Calculated properties

* V_O near the a-SiO₂/β-Ga₂O₃(2̄01) interface, β-Ga₂O₃ side of interface 2, 0.9 Å deep, site bound to 3 Ga atoms: TASK (remark: one site in one model; a metastable level in HSE06; the same calculation in HSE06 missed its lab check) thermodynamic transition level ε(+1/0) relative to the β-Ga₂O₃ VBM 1.26 eV
* SiH₃CH₃* → SiH₂CH₃* + H* step on Si-terminated CoSi₂(111) at a CH₂CHCH₂ precoverage of 6.3 nm⁻², periodic surface cell of 1.12 square nanometres: harmonic transition-state theory on rev-vdW-DF2 (remark: this method missed its lab check on clean surfaces' barriers; the surface itself rearranges; the layer rearranges into a higher form than its reference, and a lower one may exist; the search may have missed a lower arrangement of the layer; no saddle was found on the path) log10 of the reverse rate constant in s⁻¹ at 300 °C, per site at unit coverages 1.0
* zinc-blende ZnSe [F-43m], Ti on Zn's site, net spin 1 μB at charge +1 and 2 μB at charge 0: HISS (remark: such barriers missed their lab check, and real ones can be far lower) Eb,n (classical, CC diagram, q = +1 before capture) 0.97 eV, electron capture barrier from Marcus theory (initial charge state +1) 0.90 eV, classical h⁺ capture barrier (CCD curve crossing, q_initial = 0) 0.71 eV, Marcus hole-capture barrier, q = 0 0.66 eV
* hydroxyl-terminated bixbyite In₂O₃(111) with 3.4 bridging OH groups per square nanometer, C atom (in C2F3O2; bonded to 2 O and C) of the adsorbed product of the step OH* + CF3COOH → O2CCF3* + H2O, areal coverage of 0.56 per square nanometer: r²SCAN on r²SCAN+rVV10 geometries (remark: the product may have lower forms; less sure, as electrons probably drifted into a level that the hole pulls down) C Bader charge (core-hole state, incl. hole charge) 0.58 e, screening electrons gained by the adsorbate with the core hole (Bader count, which overstates charge transfer) 0.37
* gaseous Mg(O2CH), name: (formato)magnesium: G0W0@ωB97X-D3(BJ)//ωB97X-D3(BJ) (remark: not checked against measurements) binding energy of occupied level 7, counted from the highest, with levels of like energy grouped 20.4 eV, binding energy of occupied level 8, counted from the highest, with levels of like energy grouped 30.6 eV, binding energy of occupied level 9, counted from the highest, with levels of like energy grouped 33.7 eV
* m-HfO₂, substitutional phosphorus on the oxygen site (P_O), O_3c site, defect charge +1, P relaxed to an interstitial-like position next to the vacated site: r²SCAN + T-matrix (remark: not checked against measurements; the defect's scattering is probably a little low; a charged defect's resonance can depend on the cell's size; the host's anharmonic force constants fit less well than usual) lowest resonant phonon-scattering frequency, sharp or broad, from the scattering phase shifts 6.1 THz
* aqueous conversion of [Hg(SO4)2(H2O)4]²⁻ (octahedral, singlet, ligand bound by 2 sulfuryl O) to [Hg(SO4)2(H2O)2]²⁻ (seesaw, singlet, ligand bound by 2 sulfuryl O), balanced by liquid water; ligand, in any protonation state: sulfate: PBE0-D3(BJ)/SMD//B3LYP-D4 with no outer waters (remark: not checked against measurements) standard Gibbs energy difference (products − reactants) at 25 °C -14.3 kJ/mol
* nonpolar layered hexagonal AlN with its layers held flat and silicon substituting for 4.17% of the cations and carbon for 4.17% of the anions, zero stress, one Al₄₆Si₂C₂N₄₆ special quasirandom structure (SQS): GGA-PBEsol (remark: not checked against measurements) a lattice parameter 3.296 Å, c 4.162 Å
* rutile GeO2 (P42/mnm) with H on 2.08% of the O sites (1.5×10²¹ cm⁻³), periodic array of neutral dopants, at the undoped r2SCAN lattice, no spin-orbit coupling: r2SCAN meta-GGA (remark: not checked against measurements; one dopant per cell can't show mixed charge states) number of free electrons donated by each dopant atom 1
* TiSi2 [Cmcm], free-standing 1.82 nm thick (110) film, 32 atomic layers, both faces Si-terminated and cut 0.40 Å above the next Si layer: RPBE on rescaled r²SCAN geometries (remark: not checked against measurements) excess energy with respect to bulk at 0 K with diamond-cubic silicon as the reference for surplus atoms 0.152 eV per atom, nominal-area surface energy γ (0 K, excess atoms at the chemical potential of bulk Si in the diamond structure) 1.54 J m⁻²
* amorphous Ga-Zn oxide (Ga:Zn = 2:1), O atom (bonded to 2 Ga and 2 Zn; 3.24 Å from the defect) at interstitial H (charge -1; as a hydroxyl; nearest metals Ga at 2.4 Å, Zn at 2.5 Å, Zn at 2.7 Å, Ga at 3.2 Å and Ga at 3.2 Å): HSE06 on r²SCAN geometries (remark: such values missed their lab check; a learned potential made the glass; metals trap two of the electrons) C_Q(¹⁷O) 2.13 MHz
* amorphous Y2Si2O7, reaction Y-O + NH3 → Y-NH2 + H-O of one molecule with one Y-O bond, at one 2.3 Å bond picked as typical, with the attacked Y bonded to 7 O, and the leaving O to 4 Y at angles of 98°, 105° and 125° to the bond: PBE0-D3(BJ) on r²SCAN+rVV10 geometries (remark: barely checked against measurements; a learned potential made the glass; other bonds change too; probably about 0.2 eV too low, to judge by coupled cluster on molecules; the search is unsure in glasses with a metal; the attacked bond doesn't fully break) saddle-point energy (isolated molecule + pristine glass taken as zero) 2.40 eV, transition-state energy above the molecule's lowest state beside the bond 2.71 eV
* SiH₃N(CH₃)₂* dissociation to N(CH₃)₂* and SiH₃* on the Si-terminated NbSi₂(101̄2) surface at a precoverage of 5.2 I nm⁻², periodic surface cell of 1.53 square nanometres: RPBE//rev-vdW-DF2 (remark: an adsorbed state may be short-lived; the layer rearranges into a higher form than its reference, and a lower one may exist; further bonds break past the saddle; the reactant is unbound in this method, so this means little) barrier height from the adsorbed reactant to the transition state 1.33 eV
* an O vacancy near the interface of HfO2 on Si(001), 2.7 Å into the amorphous HfO2 from interface 1, the upper (001) face of Si against HfO2, total charge +1, reaction: H in the O vacancy → the vacancy + H on a nearby anion: HSE06 hybrid DFT (remark: one path at one site in one model; not checked against measurements) barrier for the forward reaction 2.67 eV, reverse barrier 0.92 eV, ΔE = E_final − E_initial 1.75 eV
* dissociation of adsorbed HCOOH into adsorbed CHOH and O on I-precovered Mo(110) (5.3 I atoms per nm²), periodic surface cell of 1.12 square nanometres: rev-vdW-DF2 (remark: this method missed its lab check on clean surfaces' barriers) barrier height from the adsorbed reactant to the transition state 0.15 eV, reverse activation barrier from the separately adsorbed products 1.16 eV, transition-state destabilization relative to the clean surface, both energies referenced to the gas (positive = less stable) 0.63 eV
* reaction Si2Cl6* → 2 SiCl3* on Co/Si-terminated CoSi(100) precovered with 2.6 acac per nm², 1.56 nm² cell, acac: acetylacetonate: harmonic transition-state theory on rev-vdW-DF2 (remark: this method missed its lab check on clean surfaces' barriers; a lower path, on which other bonds change too, may exist; may be too fast, as any rise to the separated fragments isn't counted) log10(k1/s⁻¹), forward step, T = 200 °C -11.9, log10(k1/s⁻¹), forward step, T = 300 °C -7.8, log10(k1/s⁻¹), forward step, T = 400 °C -4.9, log10 of the reactive uptake coefficient at 300 °C, excluding site blocking by the layer -20.6